r²SCAN+rVV10 run on α-cristobalite SiO2(101) with a single-silanol density of 4.9 nm⁻², band of the C-C stretch of CH bonded to two C and Ru (mixed with the bend of CH bonded to two C and Ru; the higher in wavenumber of 2 such; 2 modes per cell) at the reacting site before the step O-Ru(C5H5)(CO)2* + H2O → O-Ru(OH)(CO)2* + CpH (earlier: RuCpEt(CO)2 binds at O-H and loses Et as C2H6), computational cell 1.6 nm² in area (remark: not checked against measurements) finished: integrated IR absorption intensity per cell, polarised along the surface normal = 0.5 km/mol